First-principles data

- gaseous Sn(OEt)4⁻, doublet, anion of: tetraethoxotin: ωB97X-D3(BJ) Hirshfeld charge on Sn 0.52 e, least positive Hirshfeld charge on one ethoxo ligand -0.40 e, most positive Hirshfeld charge on one ethoxo ligand -0.36 e, Hirshfeld spin on Sn 0.54, lowest Hirshfeld spin population on one ethoxo ligand 0.04, highest Hirshfeld spin population on one ethoxo ligand 0.19